Computed values

Within r2SCAN+rVV10, the 1T-TaS2/single-layer MoSe2 junction is found to have a unrelaxed work of separation of 0.357 J/m², a spacing of 3.171 Å, a work function of the contact of 5.200 eV and a change of vacuum level on adding the sheet of -0.148 eV. Within r2SCAN+rVV10 with HSE06 band edges, Pb (001) on top of Si2N2O (110) (sinoite structure) is found to have an electron barrier of 4.06 eV.